According to r2SCAN meta-GGA, NbN in Fm-3m has a Fermi-level DOS projected onto Nb 4d orbitals (per eV per Nb atom) of 0.69 and a Fermi-level DOS projected onto N 2p orbitals (per eV per N atom) of 0.13.
At the r2SCAN meta-GGA level, Ti3Ga in I4/mmm shows a Fermi-level DOS projected onto Ti 3d orbitals (per eV per Ti atom) of 0.72, a Fermi-level DOS projected onto Ga 4s orbitals (per eV per Ga atom) of 0.014 and a Fermi-level DOS projected onto Ga 4p orbitals (per eV per Ga atom) of 0.35.
At the r²SCAN+rVV10 level, Eu3AsSe2 in Immm shows a Fermi-level DOS projected onto Eu 5d orbitals (per eV per Eu atom) of 0.13, a Fermi-level DOS projected onto Eu 4f orbitals (per eV per Eu atom) of 2.19, a Fermi-level DOS projected onto As 4s orbitals (per eV per As atom) of 0.004, a Fermi-level DOS projected onto As 4p orbitals (per eV per As atom) of 0.28 and a Fermi-level DOS projected onto Se 4p orbitals (per eV per Se atom) of 0.10.
According to r2SCAN meta-GGA, RhAg4Zn5 in P4/mmm has a Fermi-level DOS projected onto Rh 4d orbitals (per eV per Rh atom) of 0.34, a Fermi-level DOS projected onto Ag 4d orbitals (per eV per Ag atom) of 0.034 and a Fermi-level DOS projected onto Zn 3d orbitals (per eV per Zn atom) of 0.006.
According to r2SCAN meta-GGA, FeCu5Au6 in Immm has a Fermi-level DOS projected onto Fe 3d orbitals (per eV per Fe atom) of 0.91, a Fermi-level DOS projected onto Cu 3d orbitals (per eV per Cu atom) of 0.088 and a Fermi-level DOS projected onto Au 5d orbitals (per eV per Au atom) of 0.082.
At the r2SCAN meta-GGA level, CrIr8 in I4/mmm shows a Fermi-level DOS projected onto Cr 3d orbitals (per eV per Cr atom) of 0.75 and a Fermi-level DOS projected onto Ir 5d orbitals (per eV per Ir atom) of 0.72.
According to r²SCAN+U, ZnNi4O6 in Cmcm has a Fermi-level DOS projected onto Zn 3d orbitals (per eV per Zn atom) of 0.047, a Fermi-level DOS projected onto Ni 3d orbitals (per eV per Ni atom) of 0.18 and a Fermi-level DOS projected onto O 2p orbitals (per eV per O atom) of 0.28.
According to r2SCAN meta-GGA, Ho4Ni10Ga21 in C2/m has a Fermi-level DOS projected onto Ho 5d orbitals (per eV per Ho atom) of 0.37, a Fermi-level DOS projected onto Ni 3d orbitals (per eV per Ni atom) of 0.32, a Fermi-level DOS projected onto Ga 4s orbitals (per eV per Ga atom) of 0.038 and a Fermi-level DOS projected onto Ga 4p orbitals (per eV per Ga atom) of 0.18.
At the r2SCAN meta-GGA level, Sc2MnPd in P4/mmm shows a Fermi-level DOS projected onto Sc 3d orbitals (per eV per Sc atom) of 0.80, a Fermi-level DOS projected onto Mn 3d orbitals (per eV per Mn atom) of 0.67 and a Fermi-level DOS projected onto Pd 4d orbitals (per eV per Pd atom) of 0.15.
At the r2SCAN meta-GGA level, NiRh5Zn4 in P4/mmm shows a Fermi-level DOS projected onto Ni 3d orbitals (per eV per Ni atom) of 0.72, a Fermi-level DOS projected onto Rh 4d orbitals (per eV per Rh atom) of 0.67 and a Fermi-level DOS projected onto Zn 3d orbitals (per eV per Zn atom) of 0.020.
At the r2SCAN meta-GGA level, Nb2MoRu in P4/mmm shows a Fermi-level DOS projected onto Nb 4d orbitals (per eV per Nb atom) of 0.30, a Fermi-level DOS projected onto Mo 4d orbitals (per eV per Mo atom) of 0.26 and a Fermi-level DOS projected onto Ru 4d orbitals (per eV per Ru atom) of 0.38.
According to r2SCAN meta-GGA, Au4GaSn in Cmc21 has a Fermi-level DOS projected onto Au 5d orbitals (per eV per Au atom) of 0.094, a Fermi-level DOS projected onto Ga 4s orbitals (per eV per Ga atom) of 0.15, a Fermi-level DOS projected onto Ga 4p orbitals (per eV per Ga atom) of 0.36, a Fermi-level DOS projected onto Sn 5s orbitals (per eV per Sn atom) of 0.11 and a Fermi-level DOS projected onto Sn 5p orbitals (per eV per Sn atom) of 0.47.
According to r2SCAN meta-GGA, Sr2CaZn2 in P4/mbm has a Fermi-level DOS projected onto Sr 4d orbitals (per eV per Sr atom) of 1.14, a Fermi-level DOS projected onto Ca 3d orbitals (per eV per Ca atom) of 0.76 and a Fermi-level DOS projected onto Zn 3d orbitals (per eV per Zn atom) of 0.005.
According to r2SCAN meta-GGA, AgMnOTe in P4/nmm has a Fermi-level DOS projected onto Ag 4d orbitals (per eV per Ag atom) of 0.079, a Fermi-level DOS projected onto Mn 3d orbitals (per eV per Mn atom) of 0.22, a Fermi-level DOS projected onto O 2p orbitals (per eV per O atom) of 0.13, a Fermi-level DOS projected onto Te 5s orbitals (per eV per Te atom) of 0.007 and a Fermi-level DOS projected onto Te 5p orbitals (per eV per Te atom) of 0.41.
According to r2SCAN meta-GGA, ScZr8 in I4/mmm has a Fermi-level DOS projected onto Sc 3d orbitals (per eV per Sc atom) of 1.04 and a Fermi-level DOS projected onto Zr 4d orbitals (per eV per Zr atom) of 1.30.
At the r2SCAN meta-GGA level, LiTmSn in P63mc shows a Fermi-level DOS projected onto Tm 5d orbitals (per eV per Tm atom) of 0.39, a Fermi-level DOS projected onto Sn 5s orbitals (per eV per Sn atom) of 0.002 and a Fermi-level DOS projected onto Sn 5p orbitals (per eV per Sn atom) of 0.083.